Computed values

With r2SCAN+rVV10 with HSE06 band edges, we obtain for PtF4(010) on a BaSe(100) substrate a valence band step from the substrate to the film of -1.45 eV and a conduction band step from the substrate to the film of -0.811 eV.
Calculations on ilmenite-type CaSnO3(0001) covered by ZrB2(0001) with r2SCAN+rVV10 yield a closest atomic contact across the interface of 2.07 Å and an interfacial dipole energy of 4.18 eV.
With r2SCAN+rVV10, we obtain for SiGe(110) covered by Hf(0001) a closest atomic contact across the interface of 2.54 Å and an interfacial dipole energy of -0.144 eV.
With r2SCAN+rVV10 with HSE06 band edges, we obtain for I-42d CuGaSe2(101) on Fm-3m PbS(110) a valence band step from the substrate to the film of 0.0695 eV and a conduction band step from the substrate to the film of 0.990 eV.